DFT-r2SCAN gives RuCoMn6 [Cmmm] an intensity reflection coefficient at 450 nm of 57 %, an intensity reflection coefficient at 550 nm of 57 %, an intensity reflection coefficient at 633 nm of 55 % and an intensity reflection coefficient at 650 nm of 55 %.
DFT-r2SCAN predicts that Sc2CBi [R-3m] has an interband ε2 averaged over 800–2500 nm of 28.
DFT-r2SCAN gives ReK4CsO6 [C2/m] an EFG tensor eigenvalue Vzz for Cs of -27.9 ×10²¹ V/m², a cesium electric field gradient (EFG) asymmetry parameter of 0.21, an abs(CQ) for Cs of 2.32 MHz, a highest-frequency Cs NQR line of 0.494 MHz, an EFG tensor eigenvalue Vzz for Re of 2.15 ×10²¹ V/m² and a rhenium electric field gradient (EFG) asymmetry parameter of 0.54.
r2SCAN+U predicts that PuGd2O6 [Immm] has a m(Gd) of 6.85 μB and a m(Pu) of 2.38 μB.
DFT-r2SCAN gives Ta3PdS6 [P63/mcm] a partial DOS of Pd 4d states at EF per eV and Pd atom of 1.31, a partial DOS of Ta 5d states at EF per eV and Ta atom of 0.86 and a partial DOS of S 3p states at EF per eV and S atom of 0.28.
DFT-r2SCAN gives Al2NaRbSi2 [P4mm] a plasma frequency of 1.70 eV, an rms electron group velocity at EF of 3.99 ×10⁵ m/s, a ρ0λ product of 78.2 ×10⁻¹⁶ Ω m², a lowest free-carrier plasma energy of 0.15 eV, a Drude plasma energy (maximum over directions) of 2.09 eV and a ρλ along the most favorable axis of 52.4 ×10⁻¹⁶ Ω m².
r2SCAN+U predicts that MoTiCa2O6 [P21/c] has a NN Ti–O separation of 1.93 Å, a NN Mo–O separation of 2.00 Å and a NN Ca–O separation of 2.35 Å.
DFT-HSE06 gives LiIn3Cl6 [Fm-3m] a computed bandgap energy of 3.5 eV.
DFT-r2SCAN predicts that InCu4Y2Ge3 [P-4m2] has an unscreened plasma energy of the conduction electrons of 4.63 eV, a smallest eigenvalue of the unscreened plasma frequency tensor of 3.69 eV, a lowest plasmon excitation energy of 14.76 eV, a solar absorptance of an opaque sample of 43 %, a visible light transmittance of a 10 nm film of 23 % and a width of the energy range where the principal components of Re ε differ in sign of 0.00 eV.
DFT-r2SCAN gives Cu3PdY3 [Imm2] an average QTAIM charge of Y of 1.60 e, an average QTAIM charge of Pd of -1.37 e and an average QTAIM charge of Cu of -1.14 e.
r2SCAN+U gives Co7Ba6F26 [Cm] a density of states effective mass for electrons of 14 mₑ, an electron effective density of states (Nc) at 300 K of 1.3e+21 cm^-3, an energy separation to the next conduction band of the same spin of 0.20 eV, an E_CBM(opposite spin) − E_CBM of 0.28 eV, a hole density-of-states effective mass of 16 mₑ and an effective density of states in the valence band at 300 K of 1.6e+21 cm^-3.
DFT-HSE06 gives C10H8N14O10 [P-1] a computed bandgap energy of 3.4 eV.
DFT-r2SCAN gives Zn4Ir2La3 [C2/m] a minimum Zn–Zn interatomic distance of 2.52 Å, a NN Ir–Zn separation of 2.58 Å and a NN La–Ir separation of 3.05 Å.
DFT-r2SCAN predicts that IrAg2Na3O6 [C2/m] has an average QTAIM charge of Na of 0.87 e, an average QTAIM charge of Ag of 0.78 e, an average QTAIM charge of Ir of 2.21 e and an average QTAIM charge of O of -1.07 e.
DFT-r2SCAN gives SnV2Nb [P4/mmm] a volume per atom of 17 Å3/atom.
DFT-r2SCAN gives Ni2Ru [C2/m] (remark: metallic, and in good metals electrons carry most of the heat) a Pugh ratio (K/G) of 2.11, a longitudinal sound velocity of 6.19 km s⁻¹, a shear-wave speed cs of 3.34 km s⁻¹, a Debye sound velocity vD of 3.73 km s⁻¹, a Debye temperature θD of 490 K and a κ_min of 1.4 W/(m K).
DFT-r2SCAN gives Au2Pd8Y [C2/m] a small-sphere absorption in water over the 400–700 nm range of 17 μm²/μm³ and a small-sphere absorption in water over the 700–1350 nm range of 4.5 μm²/μm³.
DFT-r2SCAN gives PdRhZr4 [P4/mcc] an EFG tensor eigenvalue Vzz for Pd of -4.98 ×10²¹ V/m², a palladium electric field gradient (EFG) asymmetry parameter of 0.00, an abs(CQ) for Pd of 79.5 MHz and a highest-frequency Pd NQR line of 23.9 MHz.
DFT-r2SCAN predicts that La6Co13Sn [I4/mcm] has a ⟨V_Bader⟩(La) of 26.3 Å3, a ⟨V_Bader⟩(Co) of 13.9 Å3 and a ⟨V_Bader⟩(Sn) of 41.7 Å3.
DFT-r2SCAN predicts that Y3Ga2Si2 [C2/m] has an unscreened plasma energy of the conduction electrons of 3.29 eV, a smallest eigenvalue of the unscreened plasma frequency tensor of 2.41 eV, a lowest plasmon excitation energy of 14.57 eV, a solar absorptance of an opaque sample of 52 %, a visible light transmittance of a 10 nm film of 29 % and a width of the energy range where the principal components of Re ε differ in sign of 0.00 eV.
r2SCAN+rVV10 predicts that LaSr4Te5 [I4/mmm] has a worst-axis ρ0λ of 409 ×10⁻¹⁶ Ω m².
DFT-r2SCAN gives Sn3PdLa3 [C2/m] a NN Pd–Sn separation of 2.73 Å, a minimum Sn–Sn interatomic distance of 2.98 Å and a NN La–Sn separation of 3.26 Å.
DFT-r2SCAN gives Al8Fe4Ca [I4/mmm] a μ0M of 0.48 T and a spin polarisation P(EF) of -34 %.
DFT-r2SCAN gives AlRb3Cs3F8 [R-3m] a μ0M of 0.028 T and a spin polarisation P(EF) of 46 %.